First-principles data

* PbW3 [Pm-3n, No. 223], fixed W3Ge cell: PET-OMAD-S (machine-learned potential) B0 394 GPa